Simulation summary

Rh4NiZn (space group No. 12), (100)-oriented surface, film thickness 13.0 Å
functional: DFT (LDA)
work function: 5.39 eV

BeCdSe2 (space group No. 33), (100)-oriented surface, film thickness 6.7 Å
functional: PET-OMat-S (machine-learned potential)
surface energy: 0.28 J/m²

Mg9In2Sn (space group P4/mmm), neutral Mg vacancy (site 2 of 4), 24-atom cell, from the pure elements
functional: PET-OMAD-S (machine-learned potential)
formation energy: 0.68 eV

YRuSb2 (space group P4/nmm), (101) surface, 11.8 Å film
functional: hybrid DFT (HSE06)
work function: 4.43 eV

SrMg3SnN4 (space group No. 8), (010)-oriented surface, film thickness 6.9 Å
functional: DFT-PBEsol
surface energy: 1.49 J/m²

CsRbAg2HfSe4 (space group No. 3), neutral hafnium vacancy (VHf), 36-atom simulation cell
functional: DFT (r2SCAN)
net spin moment of the cell: 2 μB
largest spin moment on one atom: 0.320 μB

BaPdSiGe2 (space group No. 42)
functional: PET-OMAD-S (machine-learned potential)
volume: 20.5 Å³ per atom

Ca2RuAlO6 (space group No. 225)
functional: DFT (LDA)
remark: not the ground state; doubtful
formation energy: -2.68 eV per atom

Cu6SnO8 (space group No. 225), neutral tin-on-copper antisite (SnCu), 30-atom simulation cell
functional: DFT (r2SCAN)
density of states within about 0.4 eV of the Fermi level: 0.430 states/eV per atom

orthorhombic GdInO3, neutral indium-on-gadolinium antisite (InGd), 40-atom simulation cell
functional: DFT-PBEsol
net spin moment of the cell: 49 μB
largest spin moment on one atom: 6.861 μB

CrIr (space group No. 123), (110)-oriented surface, film thickness 9.3 Å
functional: DFT-PBEsol
remark: doubtful
mean distance to the nearest neighbour: 2.565 Å
distance between the film's outermost nuclei: 7.496 Å
shortest distance between two atoms: 2.538 Å

Pt5Cu (space group No. 65)
functional: DFT-PBEsol
formation energy: -0.08 eV per atom

LaZnAs2, (100) film, thickness: approx. 8 Å, indexing: ordered cell
functional: DFT (r2SCAN)
work function: 3.85 eV

HfTi6Sn4 (space group R-3m)
functional: DFT (r2SCAN)
lattice constant a: 5.693 Å
lattice constant c: 22.48 Å
density: 7.423 g/cm³
mean distance to the nearest neighbour: 2.809 Å
shortest distance between two atoms: 2.779 Å

CaHfSiO5 (space group No. 15)
functional: DFT (r2SCAN)
formation energy: -3.47 eV per atom

La2GaAl2Ge (space group P-6m2)
functional: TM
density of states within about 0.2 eV of the Fermi level: 0.432 states/eV per atom

Ag2InGaTe4 (space group No. 121), (100)-oriented surface, film thickness 6.3 Å
functional: DFT-PBEsol
electron affinity: 3.94 eV

BaAgSi (space group No. 71), neutral silicon-on-silver antisite (SiAg), 24-atom cell, chemical potentials of the pure elements
functional: DFT (r2SCAN)
formation energy: -0.47 eV

Sc6P2Te3S (space group No. 2), substitutional arsenic impurity at the phosphorus site (AsP), sublattice concentration 1/6
functional: r²SCAN+SOC
density of states within about 0.4 eV of the Fermi level: 0.453 states/eV per atom

ordered Mg0.5Zn0.5Sc (space group No. 99), neutral magnesium vacancy (VMg), 32-atom cell, chemical potentials of the pure elements
functional: DFT (r2SCAN)
formation energy: 1.83 eV

monoclinic YbHO2
functional: hybrid DFT (HSE06)
volume: 10.3 Å³ per atom

ScSbO4 (space group No. 14)
functional: SCAN+rVV10
remark: doubtful: it includes the strain energy of another functional's geometry
formation energy: -2.66 eV per atom

ZrSnS4 (space group Cm), sheet, 1 layer
functional: TM
calculated smallest direct gap: 1.109 eV

TaMoNb4W10 (space group No. 38)
functional: DFT (r2SCAN)
volume: 16.5 Å³ per atom

RbTlS (space group No. 156)
functional: hybrid DFT (HSE06)
calculated smallest direct gap: 2.218 eV

alpha-RbN3 (space group No. 140)
functional: hybrid DFT (HSE06)
calculated band gap: 5.52 eV

Hf2NiAg3 (space group No. 99), (110)-oriented surface, film thickness 9.7 Å
functional: DFT-PBEsol
magnetic moment: 0.00 μB per atom

LaAu10Ag2 (space group No. 2), neutral lanthanum self-interstitial (La_i), 26-atom simulation cell
functional: DFT-PBEsol
density of states within about 0.4 eV of the Fermi level: 0.359 states/eV per atom

Bi3Te2Se2 (space group No. 12), substitutional bromine impurity at the selenium site (BrSe), Br doping level: 25%
functional: DFT-PBEsol
density of states within about 0.4 eV of the Fermi level: 0.422 states/eV per atom

Y6CoBr10 (space group No. 2)
functional: DFT-PBEsol
formation energy: -1.72 eV per atom

Lu2Zr2O7 (space group C2/m), (110) surface, 5.4 Å film
functional: HISS
calculated band gap: 5.57 eV

antifluorite K2Po, neutral potassium vacancy (VK), 24-atom supercell, Po-rich conditions
functional: DFT-PBEsol
formation energy: 1.33 eV